DFT results

| Compound | Case | Theory | Remark | Interatomic distance from the attacked Hf center to the leaving-group O [angstrom] | Hf–N_mol distance at the attacked Hf [angstrom] | Interatomic distance between the reacting molecule's N and the migrating H [angstrom] | Distance between the leaving O and the transferred H [angstrom] |
|---|---|---|---|---|---|---|---|
| non-crystalline HfO₂ | reaction Hf-O + NH3 → Hf-NH2 + H-O of one molecule with one Hf-O bond, product structure, from one representative bond of length 2.04 Å between the attacked Hf (bound to 6 O) and the departing O (bound to 3 Hf, at 103° and 140° to the bond) | r²SCAN+rVV10 | a learned potential made the glass; other bonds change too; the attacked bond doesn't fully break | 2.18 | 2.30 | 3.46 | 1.00 |